{"compound": "GaTi3O", "space_group": "Cmcm, #63", "method": "DFT-HSE06", "density of states within about 0.2 eV of the Fermi level [states/eV per atom]": 0.490}
{"compound": "Zr4GeC2S", "space_group": "P-6m2, #187", "system": "(11-20)-oriented surface, 6.7 Å thin film", "method": "DFT-HSE06", "density of states within about 0.2 eV of the Fermi level [states/eV per atom]": 0.428}
{"compound": "TiZn3", "space_group": "P63/mmc", "system": "(0001) surface, 10.7 Å film", "method": "DFT (LDA)", "density of states within about 0.2 eV of the Fermi level [states/eV per atom]": 0.895}
{"compound": "W2RuNi2Si4", "space_group": "P3m1", "method": "r2SCAN+rVV10", "density of states within about 0.2 eV of the Fermi level [states/eV per atom]": 0.400}
{"compound": "Ru4VHf5", "space_group": "P4/mmm, #123", "method": "DFT-HSE06", "remark": "not the ground state; doubtful", "density of states within about 0.2 eV of the Fermi level [states/eV per atom]": 0.443}
{"compound": "PtMg2SrGe", "space_group": "I4mm, #107", "method": "DFT-r2SCAN", "density of states within about 0.2 eV of the Fermi level [states/eV per atom]": 0.392}
{"compound": "SrMg4", "space_group": "I4/m", "system": "(100) surface, 10.8 Å film", "method": "vdW-DF-cx", "remark": "doubtful: the cells may differ in a second way, such as a distortion that only some of them made, so their differences needn't come from the stated change", "density of states within about 0.2 eV of the Fermi level [states/eV per atom]": 0.619}
{"compound": "ZnAgHf", "system": "thin (10-10)-oriented layer, roughly 13 angstroms thick, using the ordered phase's crystallographic axes, outermost silver atoms replaced by cadmium", "method": "DFT-PBEsol", "density of states within about 0.2 eV of the Fermi level [states/eV per atom]": 0.771}
{"compound": "YbLiO2", "system": "thin (001)-oriented layer, approx. thickness 7 Å, Fe instead of the outermost Yb", "method": "DFT-PBEsol", "remark": "doubtful", "density of states within about 0.2 eV of the Fermi level [states/eV per atom]": 0.637, "spin polarisation near the Fermi level [%]": 84.54}
{"compound": "Mo2WGe6", "space_group": "Fmmm, #69", "method": "r2SCAN+rVV10", "density of states within about 0.2 eV of the Fermi level [states/eV per atom]": 0.160}
{"compound": "BiNbZr3", "system": "thin (001)-oriented layer, roughly 11 angstroms thick, using the ordered phase's crystallographic axes, outermost bismuth atoms replaced by antimony", "method": "DFT (LDA)", "density of states within about 0.2 eV of the Fermi level [states/eV per atom]": 1.305}
{"compound": "Ti2HfSb", "space_group": "Cmcm, #63", "system": "(0 1 0)-oriented surface, 10.0 Å thin film", "method": "MS1", "density of states within about 0.2 eV of the Fermi level [states/eV per atom]": 1.012}
{"compound": "Ba4CaZn", "space_group": "P4/mmm", "system": "(101) surface, 8.0 Å film", "method": "vdW-DF2", "density of states within about 0.2 eV of the Fermi level [states/eV per atom]": 1.989}
{"compound": "YAlSi", "space_group": "I41md", "system": "(110) surface, 7.2 Å film", "method": "SOGGA", "density of states within about 0.2 eV of the Fermi level [states/eV per atom]": 0.463}
{"compound": "IrLaGe", "system": "thin (001)-oriented layer, ≈10-Å-thick layer, indices in the ordered crystal's lattice basis", "method": "DFT (LDA)", "density of states within about 0.2 eV of the Fermi level [states/eV per atom]": 0.592}
{"compound": "Pt2ZrSi2", "space_group": "P4/nmm, #129", "system": "(1 0 0)-oriented surface, 5.8 Å thin film", "method": "DFT-PBEsol", "density of states within about 0.2 eV of the Fermi level [states/eV per atom]": 0.691}